Calculated properties

According to r²SCAN+rVV10, a single Cr adatom on Pt(100) has a nearest Pt neighbor distance at the minimum-energy binding site of 2.51 angstrom, an adatom z coordinate at its ground-state site, with the clean surface's topmost atom at z = 0 of 1.59 angstrom, a Bader charge at the preferred adsorption site of 0.99 e and an abs(m_s) of the adatom from Hirshfeld partitioning, lowest-energy adsorption site of 3.54 μ_B.